First-principles data

[B3LYP-D4/C-PCM] transition state in the aqueous cleavage of the Ge-H bond of Ge(SiH3)3-H (a cluster model of SiGe) by water (helped by H3PO4), 3 further explicit waters, etchant at 1 mol/L, direct path with no adduct; at this point: Ge-O forms, Ge-H breaks and H transfer: germanium–hydrogen separation along the bond to the leaving group = 1.884 Å, abs(ν_imag) = 558 cm⁻¹, incipient Ge–O bond length = 2.319 Å, angle between the forming bond and the leaving-group bond = 176 degrees